{"formula": "tetragonal Au3VO4", "sg": "I-42m, No. 121", "xc": "r2SCAN", "E_form [eV atom⁻¹]": -0.7}
{"formula": "tetragonal CsLiZnTe2", "sg": "I-4m2, No. 119", "xc": "EV93", "CBM effective mass [mₑ]": 0.25}